Calculated properties

When the reaction OH* + aniline → NHPh* + H2O (surface group's replacement) on alpha-cristobalite SiO₂ (101) surface, single silanol coverage 4.9 /nm² (surface cell area 1.63 nm²) is calculated with ωB97M-V//r²SCAN+rVV10 with a CCSD(T) cluster correction (remark: not checked against measurements), the precursor-state adsorption energy before reaction (negative = bound) is -0.82 eV, the energy of the separated products relative to the separated reactants is 0.18 eV, the reaction energy excluding product desorption (separated reactants to adsorbed products) is -0.07 eV and the E_des of the gaseous product is 0.25 eV.
When the gas-phase reaction HfI4 + Si(OH)3(Si(OH)3) → Hf(Si(OH)3)I3 + SiI(OH)3 (second reactant: a molecular model of an oxygen vacancy, which is an Si-Si bond; surface modeled: silica) is calculated with CCSD(T)//ωB97X-D3(BJ) (remark: not checked against measurements; the pair has a much lower bound form, so the molecule may stay on the site instead; the new group bends back onto the metal, which a surface may not allow), the enthalpy change from reactants to products at 298 K is 88.2 kJ mol⁻¹.
When dicobalt hexacarbonyl tert-butylacetylene adsorbed on bare Ge(100), with buckled dimers (p(2×2)) (molecularly adsorbed at 0.78 per nm²) is calculated with HSE06-D3//r²SCAN+rVV10 (remark: the same calculation in r2SCAN+rVV10 missed its lab check; partly dissociated, with a bond stretched by over 18%), the adsorption energy (negative if bound) is -1.91 eV.
We ran rev-vdW-DF2//r²SCAN+rVV10 on the reaction La* + 3 F* + 3 SiH4(g) → La vacancy + LaH3(g) + 3 SiH3F(g) at a top La atom (originally bonded to 9 F) on (0001) surface of LaF₃ (surface unit cell of 1.33 nm²) (remark: r2SCAN+rVV10 missed its lab check on which materials etch) and found that its net reaction energy per atom removed is 9.68 eV.
When the elementary step SiClCH₂CHCH₂* → CH₂CHCH₂* + SiCl* on CoSi(100) with mixed Co/Si termination is calculated with harmonic transition-state theory on RPBE//rev-vdW-DF2, the base-10 logarithm of the forward reaction rate constant in s⁻¹ at 200 °C is 2.6, the base-10 logarithm of the forward reaction rate constant in s⁻¹ at 300 °C is 4.4, the base-10 logarithm of the forward reaction rate constant in s⁻¹ at 400 °C is 5.7 and the log10 of the site-normalized backward rate constant in s⁻¹ at unit coverages, 300 °C is 6.1.
We ran r²SCAN+rVV10 on TiI₄ on the bare CoSi₂(111) surface, terminated by a complete Si-Co-Si trilayer (molecularly adsorbed at 0.91 per nm²) (remark: partly dissociated, with a bond stretched by over 18%; at best metastable, as a reacted form is lower in r2SCAN+rVV10) and found that its E_def(surface) is 0.44 eV, its adsorbate preparation energy is 3.23 eV, its interaction term of the adsorption energy, with adsorbate and surface in their deformed geometries is -6.08 eV, its nonlocal correlation contribution to the adsorption energy (dispersion) is -0.88 eV, its ZPE change on adsorption is 0.00 eV and its highest-frequency harmonic mode of the adsorbate is 302 cm^-1.
We ran rev-vdW-DF2 on the reaction Rh(cod)* → Rh* + cod* on Rh(111) (cod: 1,5-cyclooctadiene) (remark: this method puts whole depositions too far uphill) and found that its reaction energy for separately adsorbed reactants and products is 0.93 eV.
When an unsupported 8-cation-layer (101) slab cleaved from ferroelectric o-ZrO₂ (Pca21) (polar axis: c, biaxial strain: +3%, adsorbates per 39 Å² cell: 1 OH⁻ (positive face) + 1 H⁺ (negative face)) is calculated with r²SCAN+rVV10 (remark: not checked against measurements), the avg. O bond length (O CN = 2, negative polar face) is 1.99 Å, the mean QTAIM charge of O coordinated by 2 cations at the negative-polarization surface is -1.25 e, the avg. O bond length (O CN = 3, negative polar face) is 2.19 Å, the mean QTAIM charge of O coordinated by 3 cations at the negative-polarization surface is -1.32 e, the avg. OH–cation bond length (CN 2, negative polar face) is 2.28 Å and the avg. Bader partial charge of OH (bound to 2 cations, negative polar surface) is -0.72 e.
When gaseous Te(NMe2) (name: (dimethylamido)tellurium) is calculated with ωB97M-V//ωB97X-D3(BJ) (remark: not checked against measurements; spin-contaminated), the vertical ionization potential is 7.53 eV and the adiabatic ionisation potential (AIP) is 7.52 eV.
We ran r2SCAN meta-GGA on a Ga atom (bonded to 5 O; 3.66 Å from the defect) at an O vacancy (charge +2; the missing O was bonded to 1 In, 1 Ga and 1 Zn; nearest metals In at 2.1 Å, Zn at 2.2 Å, Ga at 2.4 Å, Zn at 2.9 Å and Zn at 3.0 Å) in InGaZnO₄ in the amorphous phase (remark: such values missed their lab check; a learned potential made the glass; the sign means little, as η is near 1) and found that its ⁷¹Ga quadrupole coupling constant (C_Q) is -17.0 MHz and its η (EFG) is 0.90.
We ran r²SCAN+rVV10 on one Pt atom on free-standing pristine monolayer 1H-WSe2 (at the transition state for passing through) and found that its E_def of the sheet is 5.96 eV.
When the gas-phase dissociative ionization e⁻ + HfEtCl3 → HfCl3⁺ + C2H5 + 2 e⁻ is calculated with ωB97M-V//ωB97X-D3(BJ) (remark: not checked against measurements), the thermochemical threshold at 0 K is 10.97 eV.